DFT results

| compound | symmetry | theory | result |
|---|---|---|---|
| TaSeS | P-3m1, #164 | r²SCAN+rVV10 | imaginary part of the dielectric constant due to interband transitions at 0.5 eV 0.38; imaginary part of the dielectric constant due to interband transitions at 0.75 eV 2.1; imaginary part of the dielectric constant due to interband transitions at 1 eV 1.1; imaginary part of the dielectric constant due to interband transitions at 1.25 eV 2.2; imaginary part of the dielectric constant due to interband transitions at 1.5 eV 5.2; imaginary part of the dielectric constant due to interband transitions at 2 eV 4.7 |
| PdPt2Be3 | P-3m1, #164 | r²SCAN | imaginary part of the dielectric constant due to interband transitions at 3 eV 11; imaginary part of the dielectric constant due to interband transitions at 5 eV 6.2 |
| Sc2PdPt | Fm-3m | r²SCAN | imaginary part of the dielectric constant due to interband transitions at 0.5 eV 91; imaginary part of the dielectric constant due to interband transitions at 0.75 eV 21; imaginary part of the dielectric constant due to interband transitions at 1 eV 10; imaginary part of the dielectric constant due to interband transitions at 1.25 eV 8.4; imaginary part of the dielectric constant due to interband transitions at 1.5 eV 8.3; imaginary part of the dielectric constant due to interband transitions at 2 eV 5.8 |
| Ag2Au4In3 | C2/m, #12 | r²SCAN | imaginary part of the dielectric constant due to interband transitions at 0.5 eV 83; imaginary part of the dielectric constant due to interband transitions at 0.75 eV 59; imaginary part of the dielectric constant due to interband transitions at 1 eV 49; imaginary part of the dielectric constant due to interband transitions at 1.25 eV 36; imaginary part of the dielectric constant due to interband transitions at 1.5 eV 29; imaginary part of the dielectric constant due to interband transitions at 2 eV 21 |
| Sm2Cu2In | P4/mbm, #127 | r²SCAN | imaginary part of the dielectric constant due to interband transitions at 0.5 eV 63; imaginary part of the dielectric constant due to interband transitions at 0.75 eV 41; imaginary part of the dielectric constant due to interband transitions at 1 eV 35; imaginary part of the dielectric constant due to interband transitions at 1.25 eV 26; imaginary part of the dielectric constant due to interband transitions at 1.5 eV 18; imaginary part of the dielectric constant due to interband transitions at 2 eV 14 |
| La2Rh4IrB4 | Fmmm, #69 | r²SCAN | imaginary part of the dielectric constant due to interband transitions at 0.5 eV 27; imaginary part of the dielectric constant due to interband transitions at 0.75 eV 22; imaginary part of the dielectric constant due to interband transitions at 1 eV 26; imaginary part of the dielectric constant due to interband transitions at 1.25 eV 34; imaginary part of the dielectric constant due to interband transitions at 1.5 eV 23; imaginary part of the dielectric constant due to interband transitions at 2 eV 20 |
| Fe3Sn2Ge | P6/mmm, #191 | r²SCAN | imaginary part of the dielectric constant due to interband transitions at 3 eV 9.3; imaginary part of the dielectric constant due to interband transitions at 5 eV 12 |
| CaCu6Ge2 | P4/mmm, #123 | r²SCAN | imaginary part of the dielectric constant due to interband transitions at 3 eV 7.8; imaginary part of the dielectric constant due to interband transitions at 5 eV 6.4 |
| Ti3Mo2Au | P4/mmm, #123 | r²SCAN | imaginary part of the dielectric constant due to interband transitions at 0.5 eV 87; imaginary part of the dielectric constant due to interband transitions at 0.75 eV 71; imaginary part of the dielectric constant due to interband transitions at 1 eV 54; imaginary part of the dielectric constant due to interband transitions at 1.25 eV 37; imaginary part of the dielectric constant due to interband transitions at 1.5 eV 28; imaginary part of the dielectric constant due to interband transitions at 2 eV 23 |
| BaAg2Ga2 | I4/mmm, #139 | r²SCAN | imaginary part of the dielectric constant due to interband transitions at 3 eV 7.6; imaginary part of the dielectric constant due to interband transitions at 5 eV 7.4 |
| RhIrCuSn | F-43m | r²SCAN | imaginary part of the dielectric constant due to interband transitions at 3 eV 12; imaginary part of the dielectric constant due to interband transitions at 5 eV 5.5 |
| Hf4Rh5Pt | C2/m, #12 | r²SCAN | imaginary part of the dielectric constant due to interband transitions at 3 eV 17; imaginary part of the dielectric constant due to interband transitions at 5 eV 14 |
| Pd4AuAl | C2/m | r²SCAN | imaginary part of the dielectric constant due to interband transitions at 3 eV 10; imaginary part of the dielectric constant due to interband transitions at 5 eV 5.3 |
| Nb2O3 | C2/c, #15 | r²SCAN | imaginary part of the dielectric constant due to interband transitions at 3 eV 9.5; imaginary part of the dielectric constant due to interband transitions at 5 eV 4.5 |
| LaAuSbS | R-3m | r²SCAN+rVV10 | imaginary part of the dielectric constant due to interband transitions at 0.5 eV 6.2; imaginary part of the dielectric constant due to interband transitions at 0.75 eV 9.7; imaginary part of the dielectric constant due to interband transitions at 1 eV 16; imaginary part of the dielectric constant due to interband transitions at 1.25 eV 17; imaginary part of the dielectric constant due to interband transitions at 1.5 eV 11; imaginary part of the dielectric constant due to interband transitions at 2 eV 8.4 |
| LiBaPd2Ge2 | P-3m1, #164 | r²SCAN | imaginary part of the dielectric constant due to interband transitions at 0.5 eV 13; imaginary part of the dielectric constant due to interband transitions at 0.75 eV 30; imaginary part of the dielectric constant due to interband transitions at 1 eV 29; imaginary part of the dielectric constant due to interband transitions at 1.25 eV 10; imaginary part of the dielectric constant due to interband transitions at 1.5 eV 8.9; imaginary part of the dielectric constant due to interband transitions at 2 eV 16 |
| Sr3IrIn | Pmmn, #59 | r²SCAN | imaginary part of the dielectric constant due to interband transitions at 0.5 eV 48; imaginary part of the dielectric constant due to interband transitions at 0.75 eV 31; imaginary part of the dielectric constant due to interband transitions at 1 eV 24; imaginary part of the dielectric constant due to interband transitions at 1.25 eV 19; imaginary part of the dielectric constant due to interband transitions at 1.5 eV 12; imaginary part of the dielectric constant due to interband transitions at 2 eV 11 |
| CaYRh2Ga | Imm2, #44 | r²SCAN | imaginary part of the dielectric constant due to interband transitions at 3 eV 14; imaginary part of the dielectric constant due to interband transitions at 5 eV 4.6 |
| Ca2AgSi | Fm-3m, #225 | r²SCAN | imaginary part of the dielectric constant due to interband transitions at 0.5 eV 2.7; imaginary part of the dielectric constant due to interband transitions at 0.75 eV 23; imaginary part of the dielectric constant due to interband transitions at 1 eV 21; imaginary part of the dielectric constant due to interband transitions at 1.25 eV 11; imaginary part of the dielectric constant due to interband transitions at 1.5 eV 16; imaginary part of the dielectric constant due to interband transitions at 2 eV 15 |
| Ca2Au7Ge | P-4m2 | r²SCAN | imaginary part of the dielectric constant due to interband transitions at 3 eV 8.6; imaginary part of the dielectric constant due to interband transitions at 5 eV 5.7 |
| Sr6Pd5 | Immm, #71 | r²SCAN | imaginary part of the dielectric constant due to interband transitions at 3 eV 5.8; imaginary part of the dielectric constant due to interband transitions at 5 eV 3.3 |
| Sc8P3Te4Se | R-3m, #166 | r²SCAN | imaginary part of the dielectric constant due to interband transitions at 0.5 eV 21; imaginary part of the dielectric constant due to interband transitions at 0.75 eV 8.9; imaginary part of the dielectric constant due to interband transitions at 1 eV 5.1; imaginary part of the dielectric constant due to interband transitions at 1.25 eV 5.4; imaginary part of the dielectric constant due to interband transitions at 1.5 eV 9.2; imaginary part of the dielectric constant due to interband transitions at 2 eV 8.8 |
| Sc2PdGa | P4/mmm | r²SCAN | imaginary part of the dielectric constant due to interband transitions at 0.5 eV 50; imaginary part of the dielectric constant due to interband transitions at 0.75 eV 18; imaginary part of the dielectric constant due to interband transitions at 1 eV 16; imaginary part of the dielectric constant due to interband transitions at 1.25 eV 16; imaginary part of the dielectric constant due to interband transitions at 1.5 eV 15; imaginary part of the dielectric constant due to interband transitions at 2 eV 12 |
| PdPtB | Fdd2 | r²SCAN | imaginary part of the dielectric constant due to interband transitions at 3 eV 12; imaginary part of the dielectric constant due to interband transitions at 5 eV 8.4 |